According to r2SCAN+rVV10, wurtzite GaN with Mg on 16.7% of the cation sites and Ti on 16.7% of the cation sites (stress-free, one quasi-random Ga32Mg8Ti8N48 cell) has a cell volume divided by the number of cation sites of 23.37 Å³, a ratio of the c to the a lattice parameter of 1.603 and an average internal structural parameter u of 0.3807.
According to transition-state theory on r2SCAN+rVV10, the reaction O-H* + HfCl4 → O-HfCl3* + HCl at a full inhibitor layer of trimethoxy(phenyl)silane (bound by SiPh(OMe)3 + H* → SiC8H11O2* + CH4O; 2.1 per nm²) on amorphous SiO2 with 4.1 OH per nm² (1.45 nm² cell, gas at 10 Pa) (remark: not checked against measurements; one patch of a glass that a learned potential made; the slab has a lower form; with estimated vibrations) has a log10 of the rate coefficient for desorption of the gaseous product in s⁻¹ at 250 °C of 12.8 and a log10 of the probability of reaction per gas-surface collision at 250 °C of 0.0.
According to LAK on r2SCAN geometries, a Ga atom (bonded to 5 O; 2.39 Å from the defect) at an O vacancy holding one H (charge -1; as H on metal; the missing O was bonded to 3 Ga; nearest metals Ga at 1.8 Å, Ga at 2.2 Å, Ga at 2.4 Å, Ga at 2.8 Å and Zn at 3.2 Å) in a-InGaZnO (In:Ga:Zn = 1:4:1) (remark: such values missed their lab check; a learned potential made the glass; it may ionize in a larger cell; metals trap two of the electrons, and in HSE06 such forms are almost never as stable as charge +1) has a ⁷¹Ga C_Q of 19.8 MHz.
At the B2GP-PLYP-D3(BJ)//ωB97X-D3(BJ) level, the dissociative (e,2e) ionization of gas-phase BCl2(OH) to OH⁺ and neutral BCl2 (remark: not checked against measurements) shows a 0 K thermochemical limit for the reaction of 19.17 eV.